Simulation summary

Crystal	Case	Method	Remark	Nuclear quadrupole coupling constant C_Q of ¹⁷O [MHz]	EFG asymmetry parameter η
amorphous phase of InGaZnO4 (270 K/ps quench)	O atom (bonded to 2 Ga and 2 Zn; 2.48 Å from the defect) at interstitial H (charge +1; as a hydroxyl; nearest metals Ga at 2.3 Å, Zn at 2.5 Å, Zn at 2.6 Å, Ga at 2.6 Å and Zn at 2.8 Å)	DFT-r2SCAN	such values missed their lab check; a learned potential made the glass; includes a lasting rearrangement of the glass	3.82	0.67